According to r²SCAN+rVV10, the etch step (*Si)SiI3 → *SiI + SiI2(g) (SiI2 leaving) on Si(111) surface with each topmost Si atom bonded to one H atom (1.15 nm² surface cell) has a Δμ⊥ per cell (initial surface → TS, outward positive) of -0.17 e Å, a partial atomic charge (Hirshfeld) of the reacting I in the transition structure of 0.08 e and a Δμ per cell along the outward normal (final minus initial surface, any gaseous product removed) of 0.03 e Å.

At the r²SCAN+rVV10 level, adsorbed PH3 on a hydroxylated monoclinic HfO2(-111) slab with 2.3 terminal OH, 2.3 bridging OH and 2.3 H2O per square nanometre (coverage 0.76 × 10¹⁴ cm⁻², molecular state) shows an adsorbate charge state from Bader charge analysis (net charge, electron gain negative) of 0.07 e and a vacuum level shift upon adsorption of -0.31 eV.

According to r²SCAN ΔSCF on r²SCAN+rVV10 geometries, an N atom (bonded to H, N and C) of intact adsorbed benzotriazole on Mo(110), with half a layer of O in threefold hollows (2×1) (coverage 0.89 per nm²) (remark: not checked against measurements) has a core-level N 1s binding-energy shift (relative to N bonded to H, C and N in gaseous benzotriazole, after adding the adsorbate-free surface's work function) of -1.34 eV, an initial-state part of the N 1s shift (relative to N bonded to H, C and N in gaseous benzotriazole, after adding the adsorbate-free surface's work function) of 1.63 eV and a final-state (screening) part of the N 1s shift (relative to N bonded to H, C and N in gaseous benzotriazole, after adding the adsorbate-free surface's work function) of -2.97 eV.

At the DFT (r2SCAN) level, the 12 non-hydroxyl O atoms (those within 4 Å of the defect) at interstitial H (charge +1; as a hydroxyl; nearest metals Zn at 2.2 Å, Ga at 2.3 Å, In at 2.4 Å, In at 2.6 Å and Zn at 2.7 Å) in amorphous InGaZnO4 (remark: not checked against measurements; a learned potential made the glass; without the cell's charged background, about 0.2 eV higher per unit of positive charge) shows an average initial-state O 1s core-level binding energy shift relative to the same atoms in the defect-free structure of 0.14 eV.